Relaxed structures from a DFT study of interstitial H in amorphous In-Sn-Zn oxide (In:Sn:Zn = 4:1:1)

They can include metastable forms and reference structures, such as a clean host or a free molecule. Learned potentials proposed many of the starting structures, and made any amorphous part.

A periodic cell (HIn40O90Sn10Zn10, charge +1), relaxed in r2SCAN:
151
Lattice="12.4698 0 0 0 12.4698 0 0 0 12.4698" pbc="T T T"
O 12.261 9.539 0.207
In 3.926 6.322 0.343
O 3.718 1.233 0.358
In 5.896 1.42 0.411
O 1.78 7.129 0.395
O 7.858 6.917 0.667
In 10.14 5.987 0.803
O 12.234 5.109 0.948
O 9.464 11.272 0.913
O 5.264 4.694 1.013
H 3.29 1 1.245
Zn 1.473 11.9 1.186
In 10.548 9.441 1.319
Sn 7.356 11.144 1.342
O 5.281 11.514 1.283
O 7.639 0.668 1.372
O 10.398 2.346 1.369
In 12.468 3.005 1.422
O 6.596 9.242 1.536
Sn 4.539 9.569 1.491
O 2.218 3.439 1.591
O 7.753 3.463 1.592
O 2.507 9.93 1.751
O 12.458 0.489 2.018
O 4.76 7.475 2.019
O 11.075 7.534 2.036
In 10.405 0.222 2.132
In 0.617 6.775 2.153
O 2.624 0.28 2.475
O 5.484 1.841 2.484
Sn 7.052 7.525 2.47
Sn 6.083 3.833 2.688
O 9.645 5.35 2.761
Zn 4.437 12.456 2.898
In 9.189 3.286 3.117
O 10.641 10.572 3.091
O 2.304 5.949 3.172
O 8.779 8.267 3.287
O 6.7 5.755 3.426
O 7.508 11.137 3.422
O 0.519 3.082 3.522
Sn 2.496 3.841 3.49
O 4.444 10.128 3.494
In 7.194 0.911 3.737
O 9.41 1.024 3.717
In 1.08 0.877 3.797
O 4.429 4.353 3.773
O 0.821 8.463 3.798
In 4.389 6.61 3.883
Sn 10.226 6.897 3.904
In 2.491 9.761 3.981
O 12.091 6.004 4.083
O 7.253 3.092 4.255
O 6.262 8.081 4.401
Zn 11.824 4.177 4.634
In 11.959 9.97 4.581
In 9.061 10.151 4.589
O 1.098 11.254 4.581
O 5.347 12.452 4.64
O 2.725 2.015 4.683
O 10.198 3.273 4.907
In 5.938 10.211 4.912
In 1.388 6.703 5.108
O 3.172 7.946 5.089
O 10.659 8.445 5.219
O 2.307 4.615 5.456
In 7.162 6.293 5.528
O 9.337 6.177 5.629
O 12.458 1.149 5.71
O 10.585 11.181 5.744
O 7.812 0.904 5.784
In 10.102 1.173 5.843
Zn 4.296 4.223 5.888
O 4.949 6.027 5.87
Sn 4.138 0.839 6.055
O 7.626 10.393 6.148
O 3.165 11.408 6.177
O 5.061 2.584 6.352
In 1.369 2.896 6.375
In 7.196 2.79 6.573
O 12.151 4.057 6.606
Zn 9.997 4.376 6.669
In 1.165 12.084 6.672
O 0.423 6.994 6.902
In 4.326 7.752 6.923
O 7.17 4.788 7.039
O 5.406 9.567 7.077
O 2.441 1.293 7.167
In 10.501 7.452 7.161
O 9.316 2.707 7.285
O 6.928 7.32 7.387
In 7.3 12.259 7.428
O 5.168 12.348 7.577
O 9.612 0.105 7.803
O 2.873 9.037 7.75
O 9.277 9.037 7.775
O 0.239 10.711 7.841
In 10.566 10.708 7.904
Sn 3.935 10.754 8.044
Sn 7.321 9.162 8.078
In 0.279 5.246 8.232
O 10.507 5.613 8.178
O 1.996 3.843 8.332
O 7.035 1.717 8.524
In 1.109 8.362 8.476
Sn 6.416 5.749 8.696
O 4.58 6.779 8.771
O 11.526 8.335 8.772
Zn 2.22 1.861 9
O 7.61 10.953 9.019
In 9.036 1.644 9.122
O 2.617 11.892 9.118
O 5.208 4.186 9.204
O 0.41 1.018 9.303
In 3.34 5.123 9.447
O 1.564 6.474 9.509
Zn 5.711 2.344 9.874
O 6.927 8.363 9.916
O 4.66 10.25 9.874
In 0.661 11.432 9.935
O 7.83 5.517 10.032
O 12.195 4.497 10.15
O 10.991 10.89 10.071
In 9.955 5.172 10.168
O 3.523 2.078 10.343
O 10.028 3.002 10.313
O 1.051 9.33 10.342
In 12.007 2.459 10.422
Zn 6.265 11.188 10.419
Zn 5.025 8.28 10.482
In 11.395 8.758 10.808
O 5.61 0.445 10.979
In 3.603 12.399 10.953
O 8.999 0.758 11.068
In 9.256 11.197 11.2
O 5.379 6.468 11.354
O 11.116 6.683 11.385
O 2.752 4.94 11.496
In 0.694 5.815 11.493
O 6.767 2.906 11.584
Zn 7.753 8.374 11.682
O 1.869 11.541 11.816
O 9.586 9.059 11.858
O 7.352 10.54 11.866
In 6.915 5.096 12.042
O 0.721 2.323 12.07
In 2.751 2.956 12.117
O 9.135 4.65 12.098
O 3.976 8.79 12.173
In 8.825 2.511 12.319
In 1.856 9.257 12.276

A periodic cell (HIn40O90Sn10Zn10, charge +1), relaxed in HSE06:
151
Lattice="12.4698 0 0 0 12.4698 0 0 0 12.4698" pbc="T T T"
O 12.277 9.523 0.197
In 3.931 6.318 0.341
O 3.721 1.254 0.368
In 5.902 1.425 0.414
O 1.78 7.125 0.395
O 7.86 6.926 0.673
In 10.136 5.996 0.802
O 12.228 5.133 0.94
O 9.473 11.281 0.944
O 5.305 4.722 1.011
H 3.29 1.013 1.242
Zn 1.465 11.891 1.185
In 10.585 9.45 1.319
O 5.279 11.488 1.301
O 7.613 0.646 1.387
O 10.403 2.349 1.378
In 12.454 3.052 1.433
Sn 7.348 11.136 1.355
O 6.597 9.233 1.538
Sn 4.539 9.559 1.503
O 7.769 3.446 1.603
O 2.214 3.462 1.593
O 2.512 9.918 1.746
O 12.443 0.438 2.049
O 4.751 7.469 2.018
O 11.063 7.534 2.039
In 10.403 0.23 2.152
In 0.611 6.778 2.152
O 2.615 0.284 2.469
O 5.491 1.86 2.472
Sn 7.054 7.519 2.474
Sn 6.096 3.842 2.679
O 9.671 5.341 2.755
Zn 4.432 0 2.886
In 9.185 3.29 3.126
O 10.629 10.537 3.103
O 2.286 5.946 3.178
O 8.764 8.234 3.333
O 6.718 5.754 3.425
O 7.505 11.128 3.423
O 0.523 3.078 3.506
Sn 2.496 3.84 3.487
O 4.429 10.097 3.505
In 7.184 0.913 3.734
O 9.4 1.02 3.725
O 4.428 4.363 3.744
In 1.081 0.869 3.791
O 0.809 8.451 3.786
In 4.375 6.618 3.877
Sn 10.223 6.883 3.912
In 2.472 9.736 3.954
O 12.084 5.998 4.086
O 7.248 3.083 4.243
O 6.249 8.073 4.387
Zn 11.838 4.165 4.639
In 11.949 9.953 4.584
In 9.054 10.136 4.589
O 1.098 11.22 4.585
O 5.331 12.453 4.631
O 2.718 2.014 4.674
O 10.204 3.266 4.899
In 5.934 10.198 4.901
In 1.376 6.696 5.102
O 3.15 7.936 5.086
O 10.684 8.407 5.23
O 2.308 4.599 5.438
In 7.153 6.308 5.526
O 9.324 6.171 5.629
O 12.464 1.138 5.688
O 10.573 11.137 5.746
O 7.798 0.908 5.782
In 10.082 1.196 5.838
O 4.942 6.044 5.848
Zn 4.311 4.224 5.854
Sn 4.136 0.829 6.058
O 7.612 10.377 6.131
O 3.159 11.422 6.2
O 5.054 2.572 6.337
In 1.383 2.892 6.363
In 7.182 2.782 6.575
O 12.166 4.039 6.613
In 1.166 12.082 6.65
Zn 10.002 4.381 6.668
O 0.468 6.969 6.918
In 4.304 7.752 6.915
O 7.117 4.78 7.013
O 5.4 9.546 7.068
O 2.434 1.295 7.159
In 10.495 7.463 7.173
O 9.292 2.719 7.273
O 6.956 7.31 7.4
In 7.293 12.253 7.408
O 5.171 12.335 7.558
O 9.622 0.124 7.785
O 2.87 9.037 7.761
O 9.276 9.049 7.783
In 10.559 10.724 7.906
O 0.221 10.773 7.854
Sn 3.941 10.748 8.046
Sn 7.318 9.157 8.08
In 0.292 5.234 8.231
O 10.519 5.626 8.178
O 2.01 3.856 8.323
O 7.046 1.705 8.522
In 1.126 8.331 8.498
Sn 6.407 5.731 8.675
O 4.581 6.738 8.728
O 11.545 8.348 8.761
Zn 2.211 1.871 8.992
O 7.584 10.955 8.98
In 9.039 1.647 9.112
O 2.639 11.884 9.132
O 5.214 4.182 9.228
O 0.417 1.032 9.362
In 3.347 5.111 9.459
O 1.569 6.463 9.524
Zn 5.734 2.345 9.887
O 6.946 8.386 9.927
O 4.685 10.234 9.851
In 0.672 11.435 9.924
O 7.819 5.514 10.012
O 12.204 4.502 10.15
O 10.987 10.897 10.078
In 9.954 5.181 10.161
O 10.03 3.018 10.284
O 1.052 9.334 10.341
O 3.488 2.082 10.364
In 11.998 2.474 10.442
Zn 6.275 11.191 10.419
Zn 5.045 8.292 10.492
In 11.398 8.768 10.797
O 5.592 0.444 10.995
In 3.588 12.429 10.958
O 9.036 0.787 11.073
O 5.361 6.472 11.346
In 9.296 11.234 11.253
O 11.109 6.688 11.372
O 2.754 4.934 11.502
In 0.694 5.825 11.489
O 6.778 2.907 11.602
Zn 7.786 8.402 11.688
O 1.874 11.542 11.812
O 9.616 9.085 11.877
O 7.385 10.575 11.874
In 6.912 5.116 12.02
O 0.689 2.353 12.098
In 2.719 2.954 12.127
O 9.133 4.667 12.088
O 3.979 8.804 12.185
In 8.833 2.537 12.322
In 1.867 9.255 12.268

A periodic cell (HIn40O90Sn10Zn10, charge -1), relaxed in r2SCAN:
151
Lattice="12.4698 0 0 0 12.4698 0 0 0 12.4698" pbc="T T T"
O 12.17 9.342 0.151
O 3.49 0.933 0.286
In 5.72 1.168 0.408
O 1.785 7.061 0.43
In 3.827 6.154 0.537
O 7.832 6.718 0.648
In 10.075 5.791 0.812
O 5.311 4.633 0.931
O 9.497 11.223 0.914
O 12.237 5.015 0.993
Zn 1.801 12.381 0.965
In 10.487 9.33 1.303
O 7.604 0.635 1.41
O 10.404 2.26 1.425
In 0.029 2.896 1.422
Sn 7.356 11.088 1.351
O 5.297 11.519 1.355
O 6.587 9.187 1.489
Sn 4.534 9.543 1.51
O 2.208 3.263 1.647
O 7.806 3.43 1.663
O 2.53 9.418 1.808
O 0.092 0.629 1.952
O 4.809 7.381 1.998
O 11.028 7.433 2.026
In 10.502 0.143 2.146
In 0.585 6.77 2.163
O 5.403 1.852 2.406
Sn 7.023 7.448 2.402
Sn 6.094 3.81 2.658
O 2.479 11.976 2.726
Zn 4.236 0.243 2.83
O 9.745 5.228 2.804
O 10.688 10.512 3.084
In 9.216 3.194 3.184
O 2.232 5.869 3.234
O 8.782 8.25 3.172
O 6.765 5.684 3.401
O 7.51 11.066 3.415
O 4.459 9.981 3.496
O 0.543 2.971 3.639
Sn 2.563 3.669 3.552
O 4.425 4.402 3.629
In 7.168 0.839 3.684
O 9.417 0.936 3.706
In 1.08 0.695 3.828
In 4.335 6.599 3.893
Sn 10.167 6.875 3.904
O 0.74 8.493 3.87
In 2.42 9.932 3.862
O 12.067 6.085 4.138
O 7.244 3.007 4.244
O 2.959 1.692 4.268
O 6.309 8.014 4.369
Zn 11.826 4.253 4.529
In 9.005 10.086 4.541
O 5.353 12.417 4.528
In 11.873 9.903 4.71
O 0.959 11.204 4.804
O 10.329 3.185 4.925
In 5.88 10.139 4.91
O 3.159 8.025 4.981
In 1.389 6.758 5.065
O 10.51 8.398 5.327
O 2.251 4.237 5.483
O 9.228 6.099 5.533
In 7.051 6.256 5.508
O 10.426 11.177 5.723
O 7.763 0.858 5.753
O 12.37 1.027 5.765
In 10.018 1.091 5.819
Sn 4.154 0.878 5.881
O 4.846 6.029 5.874
O 3.194 11.414 6.082
O 7.583 10.325 6.155
O 5.036 2.627 6.306
In 0.901 2.784 6.324
Zn 4.047 4.304 6.439
In 7.153 2.803 6.513
O 12.143 4.499 6.61
Zn 10.116 4.305 6.735
In 1.269 12.063 6.817
O 2.484 1.426 6.926
In 3.966 7.658 6.939
O 6.978 4.786 7.058
O 1.648 6.737 7.076
O 5.329 9.452 7.063
O 9.236 2.673 7.196
In 9.981 7.349 7.282
O 7.414 7.327 7.376
In 7.237 12.321 7.435
O 5.123 12.393 7.493
O 9.577 0.145 7.821
O 2.781 9.143 7.813
O 0.1 10.724 7.841
Sn 3.915 10.791 7.941
In 10.475 10.765 7.869
Sn 7.236 9.225 8.031
O 9.258 9.117 8.065
O 3.09 4.359 8.208
O 9.758 5.536 8.2
In 0.982 5.055 8.289
O 0.867 2.78 8.449
O 7.02 1.762 8.527
Zn 2.812 2.413 8.605
In 1.149 8.189 8.575
Sn 6.712 5.893 8.719
O 4.887 6.869 8.661
O 11.58 7.831 8.671
O 2.388 11.935 8.903
O 7.508 11.01 8.974
In 9.028 1.693 9.128
O 5.767 4.405 9.795
O 1.827 6.493 9.775
O 4.501 10.472 9.837
H 12.292 0.576 9.913
In 3.821 5.457 9.879
O 6.784 8.552 9.911
Zn 5.784 2.295 9.976
O 12.291 4.641 10.047
O 10.891 10.682 10.039
In 0.552 11.297 9.952
O 10.245 2.989 10.075
O 3.637 2.087 10.248
In 12.223 2.475 10.164
In 10.092 5.112 10.175
O 7.936 6.073 10.307
O 0.942 9.242 10.345
Zn 6.223 11.133 10.425
Zn 4.978 8.435 10.601
In 11.297 8.594 10.724
In 3.526 12.373 10.76
O 5.562 0.406 10.92
O 9.074 0.76 11.059
In 9.235 11.157 11.201
O 5.016 6.561 11.364
Zn 7.933 7.875 11.372
O 11.063 6.585 11.472
In 0.736 5.735 11.559
O 6.753 2.722 11.72
O 2.774 4.782 11.658
O 1.801 11.466 11.735
O 9.487 8.957 11.814
In 6.833 4.927 11.895
O 7.34 10.709 11.872
O 0.733 2.351 11.966
O 9.129 4.432 12.009
In 2.799 2.786 12.147
O 3.958 9.095 12.11
In 1.79 9.26 12.32
In 8.752 2.338 12.468

A periodic cell (HIn40O90Sn10Zn10, charge -1), relaxed in HSE06:
151
Lattice="12.4698 0 0 0 12.4698 0 0 0 12.4698" pbc="T T T"
In 8.749 2.322 0.029
O 12.173 9.362 0.142
O 3.486 0.935 0.282
In 5.715 1.148 0.414
O 1.779 7.041 0.443
In 3.846 6.159 0.515
O 7.84 6.719 0.643
In 10.066 5.795 0.798
O 5.369 4.682 0.898
O 9.506 11.227 0.945
O 12.23 4.996 0.979
Zn 1.796 12.381 0.965
In 10.513 9.331 1.312
O 7.59 0.622 1.427
O 10.399 2.252 1.443
In 0.022 2.884 1.43
Sn 7.35 11.081 1.363
O 5.303 11.512 1.375
O 6.573 9.184 1.5
Sn 4.525 9.55 1.534
O 2.199 3.252 1.652
O 7.817 3.432 1.665
O 2.525 9.418 1.823
O 0.076 0.627 1.974
O 4.793 7.377 1.997
O 11.046 7.429 2.023
In 10.497 0.144 2.176
In 0.568 6.683 2.155
O 5.397 1.879 2.378
Sn 7.022 7.44 2.396
Sn 6.098 3.822 2.634
O 2.471 11.982 2.726
Zn 4.223 0.275 2.836
O 9.752 5.238 2.786
O 10.684 10.503 3.092
In 9.21 3.212 3.192
O 8.78 8.235 3.163
O 2.193 5.861 3.277
O 6.768 5.683 3.392
O 7.518 11.059 3.414
O 4.443 9.976 3.515
O 0.541 2.977 3.627
Sn 2.557 3.656 3.554
O 4.405 4.414 3.555
In 7.164 0.842 3.686
O 9.41 0.941 3.719
In 1.081 0.699 3.83
In 4.316 6.588 3.88
Sn 10.162 6.877 3.895
O 0.738 8.535 3.926
In 2.404 9.949 3.859
O 12.053 6.096 4.148
O 7.23 3 4.225
O 2.958 1.68 4.269
O 6.312 8.005 4.354
In 9.004 10.073 4.544
O 5.347 12.431 4.521
Zn 11.846 4.251 4.556
In 11.862 9.927 4.724
O 0.954 11.221 4.805
O 10.321 3.196 4.917
In 5.889 10.121 4.891
O 3.166 8.006 4.985
In 1.364 6.82 5.064
O 10.506 8.401 5.312
O 2.271 4.172 5.486
O 9.215 6.124 5.521
In 7.049 6.262 5.506
O 10.412 11.169 5.729
O 7.746 0.864 5.755
O 12.38 1.035 5.76
In 9.998 1.108 5.82
O 4.851 6.017 5.842
Sn 4.152 0.864 5.886
O 7.567 10.308 6.131
O 3.183 11.405 6.099
O 5.035 2.609 6.308
In 0.922 2.76 6.343
Zn 4.045 4.298 6.443
In 7.14 2.805 6.51
O 12.154 4.451 6.617
Zn 10.118 4.3 6.751
In 1.27 12.067 6.813
O 2.493 1.403 6.938
In 3.994 7.659 6.916
O 6.984 4.787 7.064
O 1.585 6.724 7.068
O 5.327 9.445 7.056
O 9.208 2.676 7.179
In 9.995 7.375 7.271
O 7.405 7.324 7.38
In 7.217 12.325 7.421
O 5.115 12.371 7.477
O 9.575 0.158 7.813
O 2.796 9.108 7.829
O 0.081 10.788 7.856
Sn 3.91 10.773 7.94
In 10.464 10.781 7.881
O 9.248 9.133 8.026
Sn 7.229 9.22 8.02
O 3.093 4.356 8.218
O 9.823 5.571 8.193
In 0.987 5.035 8.283
O 7.02 1.753 8.536
O 0.881 2.774 8.463
Zn 2.823 2.41 8.614
O 4.889 6.811 8.601
In 1.162 8.16 8.595
Sn 6.705 5.891 8.717
O 11.58 7.901 8.671
O 7.486 11.005 8.931
O 2.407 11.909 8.917
In 9.024 1.69 9.12
O 5.78 4.425 9.838
O 1.82 6.471 9.769
O 4.524 10.467 9.822
H 12.307 0.573 9.935
In 3.818 5.467 9.875
O 6.782 8.554 9.902
Zn 5.787 2.283 9.997
O 10.269 3.003 9.98
In 0.562 11.285 9.951
O 12.308 4.638 10.052
O 10.887 10.693 10.051
In 12.226 2.472 10.162
In 10.116 5.11 10.161
O 3.638 2.072 10.261
O 7.939 6.063 10.292
O 0.952 9.233 10.354
Zn 6.253 11.142 10.418
Zn 4.962 8.5 10.614
In 11.304 8.604 10.731
In 3.525 12.359 10.766
O 5.549 0.388 10.94
O 9.115 0.785 11.069
O 4.921 6.638 11.314
In 9.28 11.185 11.257
Zn 7.948 7.88 11.357
O 11.066 6.581 11.464
In 0.75 5.724 11.556
O 6.767 2.693 11.735
O 2.786 4.77 11.664
O 1.798 11.466 11.732
O 9.506 8.963 11.829
In 6.884 4.89 11.876
O 7.375 10.741 11.881
O 0.717 2.362 11.97
O 9.149 4.411 11.991
In 2.779 2.776 12.148
O 3.949 9.173 12.136
In 1.787 9.261 12.341

A periodic cell (In40O90Sn10Zn10), relaxed in r2SCAN:
150
Lattice="12.4698 0 0 0 12.4698 0 0 0 12.4698" pbc="T T T"
O 12.215 9.348 0.138
O 3.512 0.962 0.312
In 5.759 1.27 0.398
O 1.816 7.089 0.422
In 3.848 6.182 0.521
O 7.839 6.798 0.645
In 10.145 5.846 0.825
O 9.533 11.267 0.906
O 5.284 4.649 0.988
O 12.262 5.053 0.957
Zn 1.799 12.409 0.975
In 10.538 9.39 1.294
Sn 7.38 11.148 1.334
O 5.322 11.545 1.306
O 7.638 0.696 1.375
O 10.405 2.323 1.416
In 0.029 2.927 1.428
O 6.637 9.232 1.49
Sn 4.588 9.559 1.48
O 2.203 3.302 1.636
O 7.792 3.504 1.655
O 2.588 9.511 1.761
O 0.099 0.66 1.953
O 4.84 7.415 1.999
O 11.058 7.481 2.028
In 10.51 0.202 2.143
In 0.61 6.794 2.146
O 5.432 1.873 2.41
Sn 7.045 7.5 2.427
Sn 6.085 3.837 2.699
O 2.488 12.023 2.734
Zn 4.268 0.248 2.8
O 9.74 5.298 2.804
O 10.709 10.557 3.081
In 9.227 3.263 3.178
O 2.258 5.905 3.208
O 8.804 8.286 3.203
O 6.741 5.734 3.424
O 7.544 11.129 3.4
O 4.501 10.042 3.469
O 0.527 3.013 3.593
Sn 2.545 3.7 3.559
In 7.196 0.883 3.687
O 9.442 1.01 3.706
O 4.415 4.417 3.681
In 1.09 0.75 3.837
O 0.78 8.547 3.804
In 2.458 10 3.827
In 4.385 6.604 3.906
Sn 10.203 6.917 3.918
O 7.264 3.049 4.247
O 12.091 6.107 4.171
O 2.97 1.741 4.26
O 6.316 8.056 4.396
In 9.036 10.143 4.536
O 5.376 12.462 4.524
Zn 11.896 4.266 4.593
In 11.913 9.949 4.692
O 0.998 11.239 4.822
O 10.329 3.279 4.937
In 5.908 10.2 4.905
In 1.439 6.841 5.002
O 3.216 8.076 4.952
O 10.569 8.442 5.334
O 2.164 4.275 5.48
In 7.072 6.312 5.524
O 9.253 6.166 5.553
O 12.385 1.084 5.725
O 10.466 11.215 5.727
O 7.788 0.91 5.754
In 10.042 1.168 5.823
Sn 4.176 0.947 5.864
O 4.821 6.037 5.945
O 3.212 11.508 6.106
O 7.621 10.359 6.152
O 5.03 2.709 6.295
In 0.887 2.787 6.501
In 7.141 2.846 6.525
Zn 3.927 4.306 6.474
Zn 10.032 4.39 6.708
O 12.127 4.436 6.747
In 1.27 12.15 6.83
O 2.512 1.498 6.917
In 4.017 7.751 6.922
O 7.103 4.842 7.04
O 1.625 6.882 7.016
O 5.365 9.531 7.081
O 9.25 2.725 7.208
In 10.017 7.435 7.275
O 7.382 7.374 7.409
In 7.271 12.362 7.431
O 5.158 0.008 7.488
O 9.612 0.198 7.824
O 2.837 9.238 7.8
O 0.154 10.74 7.851
In 10.517 10.83 7.864
Sn 3.96 10.887 7.948
O 9.296 9.178 8.115
Sn 7.264 9.274 8.051
O 2.756 4.237 8.221
In 0.891 5.32 8.233
O 9.868 5.627 8.196
O 7.045 1.797 8.518
In 1.182 8.332 8.516
O 0.6 1.916 8.554
Zn 2.597 2.251 8.723
Sn 6.632 5.894 8.698
O 4.814 6.938 8.717
O 11.634 7.899 8.665
O 2.398 12.024 8.92
O 7.527 11.059 8.983
In 9.044 1.752 9.119
O 5.565 4.343 9.473
O 1.842 6.589 9.745
In 3.74 5.392 9.821
Zn 5.78 2.362 9.932
O 6.793 8.596 9.931
O 4.501 10.592 9.862
In 0.671 11.258 9.927
O 12.352 4.678 9.962
O 10.19 3.079 10.146
O 11.026 10.868 10.06
In 12.166 2.624 10.213
In 10.018 5.198 10.177
O 3.604 2.116 10.28
O 7.862 6.026 10.285
O 1.003 9.238 10.355
Zn 6.243 11.182 10.445
Zn 4.993 8.309 10.563
In 11.347 8.639 10.713
In 3.58 12.423 10.803
O 5.62 0.498 10.925
O 9.135 0.823 11.052
In 9.286 11.226 11.197
O 5.09 6.422 11.346
O 11.103 6.615 11.432
Zn 7.931 7.961 11.39
In 0.756 5.798 11.521
O 2.739 4.804 11.638
O 6.776 2.856 11.668
O 1.8 11.523 11.719
O 9.54 9.021 11.754
O 7.394 10.739 11.858
O 0.7 2.291 11.954
In 6.874 5.019 12.031
O 9.152 4.529 12.051
O 4.009 8.996 12.082
In 2.781 2.805 12.161
In 1.841 9.261 12.312
In 8.77 2.417 12.447

A periodic cell (HIn40O90Sn10Zn10, charge +1), relaxed in r2SCAN:
151
Lattice="12.4698 0 0 0 12.4698 0 0 0 12.4698" pbc="T T T"
O 12.256 9.409 0.246
O 3.572 0.995 0.284
In 5.765 1.318 0.292
In 3.929 6.322 0.301
O 1.797 7.106 0.359
O 7.859 6.88 0.646
In 10.188 5.934 0.815
Zn 1.869 0.008 1.026
O 5.298 4.747 1.002
O 12.296 5.077 0.978
O 9.448 11.353 0.968
O 5.262 11.412 1.236
O 10.383 2.317 1.369
In 10.543 9.443 1.362
Sn 7.348 11.131 1.379
In 0.025 2.972 1.465
O 6.664 9.198 1.514
Sn 4.599 9.44 1.474
O 7.355 0.671 1.567
O 7.747 3.426 1.588
O 2.39 3.191 1.692
O 2.618 9.595 1.75
O 0.125 0.721 2.012
O 4.873 7.392 2.009
O 11.076 7.514 2.044
H 4.127 2.304 2.068
In 0.647 6.878 2.138
In 10.556 0.216 2.166
O 5.061 2.061 2.245
Sn 7.092 7.471 2.46
Sn 6.105 3.905 2.664
O 9.703 5.297 2.768
O 2.548 12.175 2.82
Zn 4.432 12.313 2.802
In 9.191 3.235 3.109
O 2.303 5.983 3.149
O 10.708 10.598 3.106
O 8.812 8.254 3.267
O 6.845 5.703 3.448
Sn 2.486 3.915 3.522
O 4.498 10.056 3.493
O 7.539 11.056 3.452
O 0.536 3.158 3.56
O 9.495 0.982 3.736
In 7.312 0.783 3.813
O 4.45 4.42 3.765
O 0.845 8.551 3.794
In 2.447 10.043 3.833
In 1.096 0.854 3.884
In 4.37 6.67 3.904
Sn 10.24 6.877 3.905
O 12.115 6.051 4.104
O 7.176 2.931 4.157
O 6.302 8.034 4.391
O 5.373 0.049 4.515
O 2.754 2.02 4.63
Zn 11.795 4.22 4.639
In 9.079 10.113 4.622
In 11.951 9.951 4.669
O 0.988 11.289 4.773
O 10.176 3.276 4.913
In 5.939 10.144 4.927
In 1.385 6.807 5.103
O 3.173 7.974 5.088
O 10.628 8.444 5.237
O 2.341 4.649 5.479
In 7.185 6.304 5.54
O 9.361 6.169 5.636
O 7.881 0.885 5.829
O 12.465 1.196 5.781
O 10.538 11.186 5.784
In 10.154 1.174 5.892
Zn 4.334 4.247 5.889
O 4.985 6.05 5.881
Sn 4.154 0.856 5.972
O 3.193 11.441 6.118
O 7.612 10.372 6.163
O 5.084 2.588 6.316
In 1.374 2.939 6.375
In 7.206 2.763 6.58
O 12.15 4.096 6.605
Zn 9.997 4.378 6.684
In 1.197 12.118 6.79
O 0.414 7.029 6.915
In 4.252 7.742 6.922
O 7.189 4.763 7.005
O 2.484 1.342 7.136
O 5.408 9.513 7.089
In 10.503 7.446 7.187
O 9.331 2.707 7.312
O 7.023 7.287 7.428
In 7.322 12.243 7.458
O 5.198 12.335 7.489
O 2.843 9.067 7.741
O 9.289 9.037 7.794
O 9.627 0.115 7.869
O 0.209 10.71 7.878
In 10.55 10.714 7.948
Sn 3.95 10.761 7.989
Sn 7.33 9.141 8.097
In 0.289 5.268 8.239
O 10.509 5.607 8.195
O 1.994 3.863 8.338
O 7.036 1.712 8.517
In 1.101 8.374 8.509
Sn 6.418 5.72 8.668
O 4.589 6.792 8.756
O 11.52 8.295 8.83
Zn 2.244 1.905 8.975
O 7.623 10.929 9.028
O 2.579 11.882 9.022
O 5.196 4.169 9.111
In 9.023 1.656 9.157
O 0.447 1.024 9.307
In 3.36 5.12 9.485
O 1.59 6.471 9.528
Zn 5.682 2.335 9.833
O 4.611 10.288 9.859
O 7.831 5.475 10.007
O 6.913 8.407 9.965
In 0.65 11.426 9.958
O 10.989 10.89 10.121
O 12.203 4.494 10.151
In 9.963 5.155 10.177
O 3.582 2.086 10.283
O 10.055 2.977 10.347
In 12.043 2.461 10.433
Zn 5.005 8.226 10.436
O 1.051 9.334 10.366
Zn 6.269 11.1 10.424
O 5.628 0.397 10.876
In 11.393 8.729 10.857
In 3.607 12.35 10.858
O 8.915 0.766 11.114
In 9.272 11.22 11.25
O 5.339 6.356 11.252
O 11.109 6.645 11.411
O 2.751 4.855 11.528
In 0.713 5.78 11.512
O 6.716 2.877 11.584
Zn 7.755 8.39 11.729
O 1.851 11.521 11.808
O 9.584 9.085 11.915
O 7.37 10.578 11.897
In 6.909 5.083 12.005
O 0.75 2.311 12.092
In 2.807 2.852 12.126
O 9.127 4.637 12.1
O 4.023 8.686 12.127
In 8.798 2.523 12.326
In 1.863 9.297 12.296
